Computed values

Q: What does DFT-HSE06 give for a (11-20)-oriented surface of Ti2Mo3 (space group R-3m, #166) (film thickness 11.0 Å)?
A: The computed E_gap is 0.00 eV.

Task: estimate the DFT-HSE06 result for a (110)-oriented surface of SrRh2SiGe (space group P4/nmm, #129) (film thickness 6.3 Å).
Answer: computed E_gap 0.00 eV

Task: estimate the DFT-HSE06 result for RbVBr3 (space group P63/mmc).
Answer: computed E_gap 3.25 eV

Task: estimate the DFT-PBEsol result for a (001)-oriented surface of Hf2CrN3 (space group I4/mmm, #139) (film thickness 13.1 Å).
Answer: computed E_gap 0.00 eV

Task: estimate the DFT-HSE06 result for the (11-20) surface of Ti3TaAl2C2 (space group P3m1) (7.6 Å film).
Answer: computed E_gap 0.00 eV

Task: estimate the HISS result for an ultrathin sheet of LaH2Cl (space group R-3m, #166) (1 layer thick).
Answer: computed E_gap 3.60 eV

Q: What does HSE03 give for the (11-20) surface of MgCd2Zn2Se5 (space group R3m) (4.1 Å film)?
A: The computed E_gap is 2.99 eV.

Q: What does QSGW give for Sr2MgP2 (space group Cmc21, #36)?
A: The computed E_gap is 2.55 eV.

Q: What does MS-PBEl give for a slab model of the (111) surface of Ir6Al2B (slab thickness of about 9 Å, indexed in the ordered cell, Al atoms nearest the surface replaced with In)?
A: The computed E_gap is 0.00 eV.

Q: What does DFT-HSE06 give for a (10-10)-oriented surface of Zr2V3Ru (space group P63/mmc, #194) (film thickness 9.0 Å)?
A: The computed E_gap is 0.00 eV.

Q: What does DFT-HSE06 give for a (11-20)-oriented surface of RuCoNi2 (space group P-6m2, #187) (film thickness 7.6 Å)?
A: The computed E_gap is 0.00 eV.

Q: What does DFT-HSE06 give for a (100) film of Y2Mo2Ge2C (about 9 Å thick (on the ordered crystal's own axes), with W for the outermost Mo)?
A: The computed E_gap is 0.00 eV.